Calculated properties

## CHCHCHCHCC + O → CHCCHCHCC + OH reaction with all species adsorbed on Mo(110)
optB88-vdW//rev-vdW-DF2 results
remark: the same calculation in rev-vdW-DF2 missed its lab check; a lower path, on which other bonds change too, may exist
activation barrier from the separately adsorbed reactants: 1.77 eV

## reaction Rh(EtCp)* + H* → Rh* + EtCpH* on Rh(111), EtCpH: 1-ethylcyclopentadiene
r2SCAN+rVV10//rev-vdW-DF2 results
remark: the same calculation in rev-vdW-DF2 missed its lab check; the saddle is only one stage's, and another may be higher; DFT didn't follow the whole path; the slab's lower magnetic state isn't used
activation barrier from the separately adsorbed reactants: 1.43 eV

## reaction of Al(N(CH3)2)2* with CuCl* to form Al(N(CH3)2)2Cl* and Cu* on aluminum-terminated θ-CuAl2(001)
rev-vdW-DF2 results
remark: this method missed its lab check; the barrier may be too low, as DFT didn't follow the whole path
activation barrier from the separately adsorbed reactants: 0.61 eV

## CH3C(O)O + O → CH2C(O)O + OH reaction with all species adsorbed on Ru(10-11)
optB88-vdW//rev-vdW-DF2 results
remark: the same calculation in rev-vdW-DF2 missed its lab check
activation barrier from the separately adsorbed reactants: 1.48 eV